Simulation summary

According to HSE06 on r²SCAN geometries, an O atom (bonded to 1 In, 1 Ga and 1 Zn at 1.80 to 2.12 Å) in amorphous InGaZnO$_4$ with a low mass density of 5.24 g cm⁻³ (defect-free, melt-quenched sample 5) (remark: such values missed their lab check; a learned potential made the glass) has a ¹⁷O quadrupolar coupling constant C_Q of 5.79 MHz.
At the r²SCAN with semicore states level, an O atom (bonded to 1 Ga and 3 Zn at 1.90 to 2.08 Å) in amorphous 1:1:4 indium-gallium-zinc oxide (defect-free, melt-quenched sample 4) (remark: such values missed their lab check; a learned potential made the glass) shows a ¹⁷O quadrupolar coupling constant C_Q of -3.61 MHz.
According to HSE06 on r²SCAN geometries, an O atom (bonded to 3 In and 1 Zn; 2.80 Å from the defect) at an O vacancy holding one H (charge +1; as H on metal; the missing O was bonded to 1 In and 2 Zn; nearest metals In at 1.8 Å, Zn at 2.1 Å, Zn at 2.7 Å, In at 3.6 Å and In at 3.6 Å) in amorphous In-Zn-O with In:Zn = 5:1 (remark: such values missed their lab check; a learned potential made the glass) has a ¹⁷O quadrupolar coupling constant C_Q of -1.88 MHz.
According to DFT-r2SCAN, an O atom (bonded to 1 In and 3 Zn; 2.66 Å from the defect) at an O vacancy holding one H (charge +1; as H on metal; the missing O was bonded to 2 In and 2 Zn; nearest metals In at 1.9 Å, Zn at 2.5 Å, In at 2.6 Å, Zn at 3.0 Å and Zn at 3.4 Å) in amorphous In-Ga-Zn oxide (In:Ga:Zn = 1:1:2) (remark: such values missed their lab check; a learned potential made the glass) has a ¹⁷O quadrupolar coupling constant C_Q of 2.65 MHz and a quadrupolar asymmetry parameter η$_Q$ of 0.41.
At the LAK on r²SCAN geometries level, an O atom (bonded to 2 In and 1 Ga; 2.43 Å from the defect) at an O vacancy holding two H (charge 0; as two H on metals; the missing O was bonded to 3 In and 1 Ga; nearest metals Ga at 1.9 Å, In at 2.3 Å, In at 2.3 Å, In at 2.4 Å and In at 3.5 Å) in amorphous 5:1:3 indium-gallium-zinc oxide (remark: such values missed their lab check; a learned potential made the glass) shows a ¹⁷O quadrupolar coupling constant C_Q of 4.85 MHz.
According to LAK on r²SCAN geometries, an O atom (bonded to 2 Ga and 2 Zn; to 1 Ga and 3 Zn without the defect; 2.69 Å from the defect) at an O vacancy holding two H (charge 0; as two H on metals; the missing O was bonded to 2 Ga and 1 Zn; nearest metals Ga at 1.9 Å, Zn at 1.9 Å, Ga at 2.2 Å, Ga at 2.8 Å and In at 3.6 Å) in amorphous In-Ga-Zn oxide (In:Ga:Zn = 2:1:1) (remark: such values missed their lab check; a learned potential made the glass; includes a lasting rearrangement of the glass; the sign means little, as η is near 1) has a ¹⁷O quadrupolar coupling constant C_Q of -2.12 MHz.
According to LAK on r²SCAN geometries, an O atom (bonded to 2 Ga and 1 Zn; 3.80 Å from the defect) at interstitial H (charge -1; as a hydroxyl; nearest metals Ga at 2.3 Å, Zn at 2.6 Å, Ga at 2.7 Å, Zn at 2.9 Å and Zn at 3.3 Å) in amorphous 1:3:2 indium-gallium-zinc oxide (remark: such values missed their lab check; a learned potential made the glass; metals trap two of the electrons, and in HSE06 such forms are almost never as stable as charge +1) has a ¹⁷O quadrupolar coupling constant C_Q of 4.23 MHz.
According to r²SCAN with semicore states, an O atom (bonded to 3 In and 1 Zn at 1.99 to 2.25 Å) in amorphous 2:1:2 indium-gallium-zinc oxide (defect-free, melt-quenched sample 1) (remark: such values missed their lab check; a learned potential made the glass) has a ¹⁷O quadrupolar coupling constant C_Q of 1.86 MHz.
According to LAK on r²SCAN geometries, an O atom (bonded to 3 In at 2.11 to 2.21 Å) in amorphous 4:1:1 indium-gallium-zinc oxide (defect-free, melt-quenched sample 1) (remark: such values missed their lab check; a learned potential made the glass) has a ¹⁷O quadrupolar coupling constant C_Q of 4.15 MHz.
At the DFT-r2SCAN level, an O atom (bonded to 1 In, 2 Ga and 1 Zn; 3.05 Å from the defect) at an O vacancy (charge 0; the missing O was bonded to 2 In and 2 Ga; nearest metals Ga at 1.5 Å, Ga at 1.9 Å, In at 2.4 Å, In at 2.5 Å and Zn at 3.5 Å) in amorphous 4:2:3 indium-gallium-zinc oxide (remark: such values missed their lab check; a learned potential made the glass; it may ionize in a larger cell) shows a ¹⁷O quadrupolar coupling constant C_Q of -3.27 MHz and a quadrupolar asymmetry parameter η$_Q$ of 0.55.
At the DFT-r2SCAN level, an O atom (bonded to 3 In and 1 Zn; 3.56 Å from the defect) at an O vacancy holding two H (charge +2; as one H on metal and a hydroxyl; the missing O was bonded to 1 In and 3 Zn; nearest metals Zn at 1.9 Å, Zn at 1.9 Å, In at 2.4 Å, Zn at 2.5 Å and Zn at 3.0 Å) in amorphous In-Zn-O with In:Zn = 1:3 (remark: such values missed their lab check; a learned potential made the glass) shows a ¹⁷O quadrupolar coupling constant C_Q of -0.99 MHz and a quadrupolar asymmetry parameter η$_Q$ of 0.65.
At the r²SCAN with semicore states level, an O atom (bonded to 3 In at 2.06 to 2.13 Å) in amorphous In-Ga-O with In:Ga = 3:1 (defect-free, melt-quenched sample 2) (remark: such values missed their lab check; a learned potential made the glass) shows a ¹⁷O quadrupolar coupling constant C_Q of 3.22 MHz.
According to r²SCAN with semicore states, an O atom (bonded to 3 In at 2.08 to 2.17 Å) (the higher in coupling of 2 such) in amorphous 10:1:1 indium-gallium-zinc oxide (defect-free, melt-quenched sample 4) (remark: such values missed their lab check; a learned potential made the glass) has a ¹⁷O quadrupolar coupling constant C_Q of 5.21 MHz.
According to DFT-r2SCAN, an O atom (bonded to 2 In and 1 Ga; 3.22 Å from the defect) at interstitial H (charge -1; as H on metal; nearest metals In at 1.9 Å, In at 2.0 Å, In at 2.4 Å, Ga at 2.7 Å and Ga at 3.2 Å) in amorphous In-Ga-O with In:Ga = 2:1 (remark: such values missed their lab check; a learned potential made the glass; usually not the lowest form at this charge) has a ¹⁷O quadrupolar coupling constant C_Q of 3.36 MHz and a quadrupolar asymmetry parameter η$_Q$ of 0.47.
At the DFT-r2SCAN level, an O atom (bonded to 2 Ga at 1.77 to 1.80 Å) in amorphous Ga$_2$O$_3$ (a-Ga$_2$O$_3$) (defect-free, melt-quenched sample 4) (remark: such values missed their lab check; a learned potential made the glass) shows a ¹⁷O quadrupolar coupling constant C_Q of -4.34 MHz and a quadrupolar asymmetry parameter η$_Q$ of 0.86.
At the r²SCAN with semicore states level, an O atom (bonded to 2 In, 1 Ga and 1 Zn at 1.99 to 2.22 Å) in amorphous 1:2:1 indium-gallium-zinc oxide (defect-free, melt-quenched sample 4) (remark: such values missed their lab check; a learned potential made the glass) shows a ¹⁷O quadrupolar coupling constant C_Q of -2.00 MHz.
According to HSE06 on r²SCAN geometries, an O atom (bonded to 3 In; 3.92 Å from the defect) at interstitial H (charge -1; as H on metal; nearest metals In at 1.9 Å, In at 1.9 Å, In at 2.6 Å, In at 2.6 Å and In at 3.8 Å) in amorphous In$_2$O$_3$ (a-In$_2$O$_3$) (remark: such values missed their lab check; a learned potential made the glass; usually not the lowest form at this charge) has a ¹⁷O quadrupolar coupling constant C_Q of 5.66 MHz.